First-principles data

Crystal, Symmetry, Case, Functional, Result, lab value
ZnGaON, R3m, temperature: 300, r2SCAN, "max. principal κL (300 K, BTE, r2SCAN) 60.47 W m⁻¹ K⁻¹; Tr(κL)/3 of the isotopically pure material at 300 K (BTE, r2SCAN functional) 63.34 W m⁻¹ K⁻¹; 4ph scattering rate Γ_4ph normalised by the total rate for heat-carrying modes at 300 K (BTE with r2SCAN force constants) 6.0 %; thermal-conductivity-weighted median phonon mean free path at 300 K from r2SCAN BTE calculations 187.4 nm; κph,a (300 K, r2SCAN BTE) 60.47 W m⁻¹ K⁻¹; b-axis lattice thermal conductivity at 300 K from the Boltzmann transport equation with r2SCAN 60.47 W m⁻¹ K⁻¹", -
monoclinic Ga2Ge2O7, C2/m, -, "a calculation of effective masses (r2SCAN on HSE06's structure, without spin-orbit coupling)", "electron effective mass for density of states calculations 0.29 m0; m*_DOS,h 4.82 m0; mean hole effective mass mh* 2.58 m0; minimum energy separation to the next conduction band for states near the CBM 3.87 eV; lightest principal electron mass 0.28 m0; heaviest principal electron mass 0.30 m0", -
monoclinic AlCr2V3O12, C2/m, -, r2SCAN+U, cell volume per atom 11.1 A^3/atom, -
cubic MgSn3Sb4, Pm-3m, -, r2SCAN, bulk modulus B 56 GPa, -
Ge2SeCl2, R3m, -, "HSE06 with spin-orbit coupling where it matters, at 300 K", conduction-band DOS effective mass from HSE06 0.44 m0, -
orthorhombic ZnPt2O5, Pmn21, -, HSE06, formation enthalpy -0.74 eV per atom, -
CuAu2O4, I41/a, -, r2SCAN+U, formation enthalpy -0.40 eV per atom, -
hexagonal CsTi3Te3, P63/m, -, r2SCAN+rVV10, bulk modulus B 24 GPa, -
monoclinic SnWMo2O8, Cm, "temperature: 300, carriers: electrons, doping: 19", r2SCAN, "AMSET-calculated n-type mobility at 300 K along the axis with the second-highest mobility 5 cm²/(V s); POP share of the total electron scattering rate at 300 K (pure crystal) 93 %; intrinsic electron–polar-phonon scattering rate at 300 K 74.7 per ps; μe (n = 10¹⁹ cm⁻³, 300 K, AMSET) 5 cm²/(V s); σ (AMSET, ne = 10¹⁹ cm⁻³, T = 300 K) 7 S/cm; AMSET-calculated best-axis power factor (PF) at 300 K, maximized over electron concentration 25.8 μW/(cm K²)", -
monoclinic Cu2CdP8, P21/c, "temperature: 300, bands: hse06, carriers: holes, doping: 19", r2SCAN's bands fitted to HSE06's (with spin-orbit coupling), SOC-included HSE06 gap of the input bands 1.28 eV, -
Cs2Cd5SnSe8, C2/c, -, r2SCAN, net magnetic moment μ 0.00 μB per atom, -
hexagonal HfBeSi, P63/mmc, -, PBEsol, shear modulus G 125 GPa; Young's modulus 294 GPa, -
cubic Hf3TiNi2, Fd-3m, -, "r2SCAN, from the Fermi surface", ⟨ħω_p⟩ 2.21 eV, -
Ga5Sb4P, I-4, "temperature: 900, bands: hse06, carriers: holes, doping: 19", strained cells' stresses (r2SCAN), P-wave modulus M as provided to AMSET 110 GPa, -
LiCuCl4, P21/c, -, r2SCAN+U+rVV10, largest principal value of the r2SCAN+U BTE lattice thermal conductivity tensor at 300 K 1.93 W m⁻¹ K⁻¹, -
monoclinic Bi2O3, C2/c, -, r2SCAN+rVV10, computed min. direct gap 2.81 eV, "Bi2O3 (β, tetragonal, P-421c): band gap 2.58 eV"